Simulation summary

According to transition-state theory on optB88-vdW//r2SCAN+rVV10 (no better than guessing on published processes), the initial uptake of bis(cyclopentadienyl)cobalt after the inhibitor butanethiol (100 Pa; a full layer wherever it stays) on uncovered Cu(111) compared with a SiOCH surrogate, methylated amorphous SiO2 carrying 2.8 Si-bound CH3 and 1.4 OH per nm² (precursor at 10 Pa) (remark: r2SCAN+rVV10 missed its lab check on sticking probabilities; first steps on ideal surfaces, not a film's selectivity; one patch of a glass that a learned potential made; the slab may have a lower form; this approach missed its lab check on selectivity; uptake on Cu(111) is rough) has a log10 of the relative uptake rate on Cu(111) versus SiOCH at 150 °C of -23.0 and a log10 of the relative uptake rate on Cu(111) versus SiOCH at 250 °C of -19.4.